DFT results

inverse Heusler Fe2RhGe(111) surface
functional: r²SCAN
surface energy σ: 1.79 J/m2

Hg2OS (P3)
functional: r²SCAN+rVV10
theoretical bandgap: 0.65 eV

Hg4InSbSe4 (R3m)
functional: r²SCAN+rVV10
magnetic moment: 0.00 Bohr magnetons per atom

BaSrIn2Se5 (Cmcm)
functional: r²SCAN
enthalpy of formation: -1.39 eV per atom

MgZnTe2 (P-4m2), light: 520, lifetime: 1, gap: HSE06, bands: semilocal
functional: HSE06, with r²SCAN's spin-orbit correction
theoretical absorber band gap in the cell: 2.21 eV

Mn2Co2Al3 (I4/mmm)
functional: r²SCAN
mass per unit volume: 5.96 g/cm3
energy relative to the most stable decomposition products: 42 meV per atom
E_coh per atom: 4.18 eV per atom
density of states at the Fermi level: 0.39 per eV per atom

B5C2N5 (P3m1), compare: mixture
functional: DFT-LDA
volume in the local-density approximation: 5.72 A^3/atom
LDA formation energy: -1.231 eV per atom

Mn2O(PO4) (P21/c)
functional: r²SCAN+U
largest site-resolved magnetic moment: 4.20 μB
magnetic polarization J: 0.51 T
absolute spin polarisation at the Fermi level: 100 %
E(lowest non-FM order) − E(FM): -11 meV per magnetic atom